Simulation summary

DFT (r2SCAN) predicts that Mo4W3Ta4 (space group C2/m) has a spectral reflectance R(λ) at 450 nm of 57 %, a spectral reflectance R(λ) at 550 nm of 57 %, a spectral reflectance R(λ) at 633 nm of 60 % and a spectral reflectance R(λ) at 650 nm of 61 %. DFT (r2SCAN) gives TmAu3 (space group Pmmn) a spectral reflectance R(λ) at 450 nm of 48 %, a spectral reflectance R(λ) at 550 nm of 61 %, a spectral reflectance R(λ) at 633 nm of 65 % and a spectral reflectance R(λ) at 650 nm of 65 %. DFT (r2SCAN) predicts that YRhGe3 (space group I4mm) has a spectral reflectance R(λ) at 450 nm of 55 %, a spectral reflectance R(λ) at 550 nm of 55 %, a spectral reflectance R(λ) at 633 nm of 60 % and a spectral reflectance R(λ) at 650 nm of 61 %. DFT (r2SCAN) predicts that CuRhMg3 (space group Cmcm) has a spectral reflectance R(λ) at 450 nm of 56 %, a spectral reflectance R(λ) at 550 nm of 53 %, a spectral reflectance R(λ) at 633 nm of 58 % and a spectral reflectance R(λ) at 650 nm of 61 %. DFT (r2SCAN) gives NiPaBN (space group P4/nmm) a spectral reflectance R(λ) at 450 nm of 46 %, a spectral reflectance R(λ) at 550 nm of 47 %, a spectral reflectance R(λ) at 633 nm of 51 % and a spectral reflectance R(λ) at 650 nm of 50 %. DFT (r2SCAN) gives Cu2CeSi2 (space group I4/mmm) a spectral reflectance R(λ) at 450 nm of 49 %, a spectral reflectance R(λ) at 550 nm of 51 %, a spectral reflectance R(λ) at 633 nm of 54 % and a spectral reflectance R(λ) at 650 nm of 54 %. DFT (r2SCAN) gives NbZrGe (space group Pnma) a spectral reflectance R(λ) at 450 nm of 47 %, a spectral reflectance R(λ) at 550 nm of 51 %, a spectral reflectance R(λ) at 633 nm of 52 % and a spectral reflectance R(λ) at 650 nm of 53 %. DFT (r2SCAN) predicts that Zr4MoIn3 (space group P4/mmm) has a spectral reflectance R(λ) at 450 nm of 52 %, a spectral reflectance R(λ) at 550 nm of 53 %, a spectral reflectance R(λ) at 633 nm of 53 % and a spectral reflectance R(λ) at 650 nm of 53 %. DFT (r2SCAN) gives AlFe3 (space group I4/mmm) a spectral reflectance R(λ) at 450 nm of 52 %, a spectral reflectance R(λ) at 550 nm of 53 %, a spectral reflectance R(λ) at 633 nm of 57 % and a spectral reflectance R(λ) at 650 nm of 57 %. DFT (r2SCAN) predicts that Al7La (space group Fm-3m) has a spectral reflectance R(λ) at 450 nm of 78 %, a spectral reflectance R(λ) at 550 nm of 73 %, a spectral reflectance R(λ) at 633 nm of 70 % and a spectral reflectance R(λ) at 650 nm of 70 %. DFT (r2SCAN) predicts that GaSr2Si2 (space group C2/m) has a spectral reflectance R(λ) at 450 nm of 41 %, a spectral reflectance R(λ) at 550 nm of 40 %, a spectral reflectance R(λ) at 633 nm of 37 % and a spectral reflectance R(λ) at 650 nm of 36 %. DFT (r2SCAN) predicts that PdCuAu2 (space group P4/mmm) has a spectral reflectance R(λ) at 450 nm of 53 %, a spectral reflectance R(λ) at 550 nm of 62 %, a spectral reflectance R(λ) at 633 nm of 66 % and a spectral reflectance R(λ) at 650 nm of 66 %. DFT (r2SCAN) predicts that ZnCuRh2 (space group P4/mmm) has a spectral reflectance R(λ) at 450 nm of 55 %, a spectral reflectance R(λ) at 550 nm of 54 %, a spectral reflectance R(λ) at 633 nm of 57 % and a spectral reflectance R(λ) at 650 nm of 59 %. DFT (r2SCAN) predicts that Sn2Ta5Si (space group I4/mcm) has a spectral reflectance R(λ) at 450 nm of 48 %, a spectral reflectance R(λ) at 550 nm of 54 %, a spectral reflectance R(λ) at 633 nm of 54 % and a spectral reflectance R(λ) at 650 nm of 54 %. DFT (r2SCAN) predicts that Ga3PdNi4Y2 (space group P-4m2) has a spectral reflectance R(λ) at 450 nm of 56 %, a spectral reflectance R(λ) at 550 nm of 56 %, a spectral reflectance R(λ) at 633 nm of 59 % and a spectral reflectance R(λ) at 650 nm of 59 %. DFT (r2SCAN) gives Ni2MnIn (space group I4/mmm) a spectral reflectance R(λ) at 450 nm of 37 %, a spectral reflectance R(λ) at 550 nm of 50 %, a spectral reflectance R(λ) at 633 nm of 50 % and a spectral reflectance R(λ) at 650 nm of 50 %. DFT (r2SCAN) predicts that Ga3Sc5 (space group P6_3/mcm) has a spectral reflectance R(λ) at 450 nm of 39 %, a spectral reflectance R(λ) at 550 nm of 49 %, a spectral reflectance R(λ) at 633 nm of 59 % and a spectral reflectance R(λ) at 650 nm of 59 %. DFT (r2SCAN) predicts that AgMg3Sr (space group P2_1/m) has a spectral reflectance R(λ) at 450 nm of 72 %, a spectral reflectance R(λ) at 550 nm of 72 %, a spectral reflectance R(λ) at 633 nm of 74 % and a spectral reflectance R(λ) at 650 nm of 74 %. DFT (r2SCAN) gives Ga4Cu2PdSr (space group R-3m) a spectral reflectance R(λ) at 450 nm of 46 %, a spectral reflectance R(λ) at 550 nm of 53 %, a spectral reflectance R(λ) at 633 nm of 64 % and a spectral reflectance R(λ) at 650 nm of 65 %. DFT (r2SCAN) gives In5Ga2Sn (space group P-1) a spectral reflectance R(λ) at 450 nm of 87 %, a spectral reflectance R(λ) at 550 nm of 86 %, a spectral reflectance R(λ) at 633 nm of 84 % and a spectral reflectance R(λ) at 650 nm of 84 %. r2SCAN+rVV10 predicts that RhCo2La6 (space group P-31m) has a spectral reflectance R(λ) at 450 nm of 55 %, a spectral reflectance R(λ) at 550 nm of 53 %, a spectral reflectance R(λ) at 633 nm of 52 % and a spectral reflectance R(λ) at 650 nm of 53 %. DFT (r2SCAN) predicts that AgCuLa2 (space group Pmn2_1) has a spectral reflectance R(λ) at 450 nm of 48 %, a spectral reflectance R(λ) at 550 nm of 58 %, a spectral reflectance R(λ) at 633 nm of 63 % and a spectral reflectance R(λ) at 650 nm of 64 %. DFT (r2SCAN) gives PtRh4Mg5 (space group P4/mmm) a spectral reflectance R(λ) at 450 nm of 55 %, a spectral reflectance R(λ) at 550 nm of 59 %, a spectral reflectance R(λ) at 633 nm of 62 % and a spectral reflectance R(λ) at 650 nm of 63 %. DFT (r2SCAN) gives IrNbHf2 (space group P4/mmm) a spectral reflectance R(λ) at 450 nm of 46 %, a spectral reflectance R(λ) at 550 nm of 54 %, a spectral reflectance R(λ) at 633 nm of 62 % and a spectral reflectance R(λ) at 650 nm of 63 %.